At the r²SCAN+SOC level, Pt6Ge3Si(0 1 0) in Amm2 (5.2 Å thin film) shows a work function of 5.15 eV.